Simulation summary

reaction Ir(EtCp)(cod)(g) + 39/2 H2(g) → Ir(s) + 15 CH4(g), cod: 1,5-cyclooctadiene by optB88-vdW//rev-vdW-DF2 (remark: this method missed its lab check, putting depositions too far uphill) → electronic reaction energy ΔE$_r$ -15.37 eV, ΔG at 200 °C with each gas at 1 bar -10.66 eV, ΔG at 300 °C with each gas at 1 bar -10.25 eV, ΔG at 400 °C with each gas at 1 bar -9.77 eV
gaseous TaClBr, name: bromochlorotantalum by ωB97M-V//ωB97X-D3(BJ) (remark: a ground state's spin is unsure) → proportion of Ta 6s character in the extra electron's orbital in the optimised anion structure 61 %, proportion of Ta 5d character in the extra electron's orbital in the optimised anion structure 35 %, RMS radius of the excess-electron orbital in the relaxed anion 2.1 Å
ferroelectric orthorhombic hafnium oxide, oxygen-hydrogen pair (O$_\text{i}$–H$_\text{i}$), C1-symmetric defect at the 3-fold O site, q = +1 by r2SCAN (remark: the structure may be metastable in r2SCAN) → H–O bond length at the defect 0.970 Å, H···O distance from the defect H atom to the nearest acceptor it points toward 2.108 Å, O-O bond distance at the defect site 1.450 Å, net spin magnetic moment 0 μB
glassy InGaZnO$_4$, O atom (bonded to 3 In and 1 Zn; to 2 In and 1 Zn without the defect; 2.65 Å from the defect) at an O vacancy holding two H (charge 0; as two H on metals; the missing O was bonded to 2 In and 1 Zn; nearest metals In at 2.0 Å, In at 2.4 Å, Zn at 3.2 Å, Ga at 3.3 Å and Ga at 3.6 Å) by HSE06 on r2SCAN geometries (remark: such values missed their lab check; a learned potential made the glass) → C_Q(¹⁷O) 2.50 MHz
SiHF$_2$ adsorbed on Si-terminated IrSi(011) (axes b < a < c) by rev-vdW-DF2 → Bader net charge Q$_{ads}$ 0.50 e, ΔWF on adsorption, 1.57 nm² per adsorbate 0.18 eV, ω$_{max}$ of the adsorbate (harmonic) 1757 1/cm
the reaction CH2NH* → CHNH* + H* on Si-terminated CoSi2(111) by optB88-vdW//rev-vdW-DF2 (remark: not checked against measurements) → ΔE$_{rxn}$ (species adsorbed separately) 0.18 eV
an extra F atom in amorphous Ti37Al27C36, mean over cells, without zero-point energy by r2SCAN (remark: not checked against measurements; a cell of the glass isn't fully settled; the glass itself settled at a site, which makes this unsure; a site's energy may be too low, if the glass itself settled; a most stable site has a host atom moved to another place, and a lower one may have been missed; a learned potential made the glass) → energy of solution per solute atom at the most favorable site with respect to gas-phase F$_2$ -4.09 eV
a-Al$_2$O$_3$ (7.2 OH/nm²), GeH4 adsorbed, 1.11 nm² periodic slab, gas held at 10 Pa by transition-state theory on ωB97M-V//r2SCAN+rVV10 (remark: not checked against measurements; includes a surface proton's move; one patch of a glass that a learned potential made; the slab has a lower form) → base-10 logarithm of the equilibrium fractional coverage of the intact adsorbate at 250 °C, without reactions -6.7
H interstitial in an electrode/dielectric/electrode stack of (010)-oriented monoclinic HfO$_2$ between TiN(001), depth in electrode 3.1 Å (from interface 1), sheet density 9.4×10¹³ cm⁻² by HSE06 (remark: one site in one model) → Bader partial charge of H -0.38 e
cubic diamond (carbon), substitutional nitrogen (N$_\text{C}$), charge -1, atom: N with 3 C at 1.44 Å, part of the defect by HSE06 ΔSCF on r2SCAN geometries (remark: such values missed their lab check) → N 1s core-level binding energy shift relative to substitutional N on the C site in charge state +1 -5.26 eV
Al(CH$_3$) on the Al/Ni-terminated (110) surface of NiAl by rev-vdW-DF2 (remark: this method missed its lab check) → formation energy with Al(s), CH$_4$(g) and H$_2$(g) as reference states -0.31 eV
Sn substituted at the Ta position in non-crystalline Ta$_{75}$Si$_{25}$, average over sites by r2SCAN (remark: a learned potential made the glass) → q$_{Bader}$(Sn) -0.46 e, volume of the Bader basin of Sn 19.9 Å³, Sn magnetic moment 0.0 μB, d$_{NN}$ of Sn 2.60 Å